Simulation summary

compound, symmetry, system, method, remark, result
amorphous InGaZnO4 (a-InGaZnO4), -, "Ga atom (with a share of the trapped electrons; neighbours O at 1.89, 1.90 and 1.95 Å; nearest metal Zn at 2.50 Å; 1.47 Å from the defect) at an O vacancy (charge 0; the missing O was bonded to 1 Ga and 2 Zn; nearest metals Ga at 1.5 Å, Zn at 1.5 Å, Zn at 2.2 Å, Ga at 3.2 Å and Ga at 3.6 Å)", LAK ΔSCF on r2SCAN geometries, not checked against measurements; a learned potential made the glass, "Ga 2p chemical shift in binding energy, referenced to the average of all Ga sites in the defect-free film -0.59 eV"
alpha-quartz SiO2, P3221, Se on O's site, DD-RSH-CAM, -, "nearest-neighbour distance dNN of Se (neighbour: O), charge +2 1.86 angstrom; off-center distance of the Se dopant, charge state +2 1.10 angstrom; nearest-neighbour distance dNN of Se (neighbour: Si), charge +1 2.28 angstrom; off-center distance of the Se dopant, charge state +1 0.75 angstrom; nearest-neighbour distance dNN of Se (neighbour: Si), charge 0 2.18 angstrom; off-center distance of the Se dopant, charge state 0 0.76 angstrom"